{"compound": "PtGeSi", "space_group": "P4/nmm, #129", "method": "PBEsol", "density of states N(E) averaged over approximately E_F ± 0.2 eV [states/eV per atom]": 0.366, "modulus of rigidity (Hill average) [GPa]": 15.64, "E_Hill [GPa]": 45.28, "elastic stiffness coefficient c11 [GPa]": 171.0, "elastic stiffness coefficient c12 [GPa]": 131.6, "elastic stiffness coefficient c13 [GPa]": 129.7}
{"compound": "PdPtHfY", "space_group": "F-43m, #216", "method": "vdW-DF2", "density of states N(E) averaged over approximately E_F ± 0.2 eV [states/eV per atom]": 0.910, "average Fermi velocity [10⁵ m/s]": 4.271}
{"compound": "VSCl", "space_group": "C2/m, #12", "method": "rVV10+SOC", "density of states N(E) averaged over approximately E_F ± 0.2 eV [states/eV per atom]": 0.571, "largest local magnetic moment (spin contribution) [μ_B]": 0.417, "largest single-atom μ_orb (magnitude) [μ_B]": 0.015}
{"compound": "IrMo₃Zr₂", "space_group": "R-3m, #166", "system": "+3% shear strain between [11-20] and [1-100]", "method": "r2SCAN", "density of states N(E) averaged over approximately E_F ± 0.2 eV [states/eV per atom]": 0.722, "strain energy [meV per atom]": 3.310, "shearing stress [GPa]": 1.970}
{"compound": "MoRh2", "space_group": "Cmcm", "method": "vdW-DF3-opt1", "density of states N(E) averaged over approximately E_F ± 0.2 eV [states/eV per atom]": 0.890}
{"compound": "PtRh₂Hf", "space_group": "P4/mmm, #123", "system": "on the lattice of HfRh2Ni", "method": "SCAN", "density of states N(E) averaged over approximately E_F ± 0.2 eV [states/eV per atom]": 0.456, "average Fermi velocity [10⁵ m/s]": 5.988}
{"compound": "Ga₄Ca", "space_group": "I4/mmm, #139", "method": "r²SCAN+D3(BJ)", "density of states N(E) averaged over approximately E_F ± 0.2 eV [states/eV per atom]": 0.175}
{"compound": "PbGe₃", "space_group": "R-3m, #166", "system": "on the lattice of SnGe3", "method": "r²SCAN+rVV10", "density of states N(E) averaged over approximately E_F ± 0.2 eV [states/eV per atom]": 0.088}
{"compound": "Sn₂WNb₅", "space_group": "P-4m2, #115", "method": "PBEsol", "density of states N(E) averaged over approximately E_F ± 0.2 eV [states/eV per atom]": 1.044}
{"compound": "Hf₂CuAs₃", "space_group": "P-4m2, #115", "system": "on the lattice of CuHf2Sb3", "method": "r2SCAN", "density of states N(E) averaged over approximately E_F ± 0.2 eV [states/eV per atom]": 0.375}
{"compound": "La2NBi", "space_group": "P4/nmm", "method": "r²SCAN+SOC", "density of states N(E) averaged over approximately E_F ± 0.2 eV [states/eV per atom]": 0.099}
{"compound": "AuTi₆Te₂", "space_group": "P-62m, #189", "method": "r2SCAN", "remark": "doubtful: the average over energy may be far from the value at the Fermi level itself, and can even change the other way", "density of states N(E) averaged over approximately E_F ± 0.2 eV [states/eV per atom]": 0.627}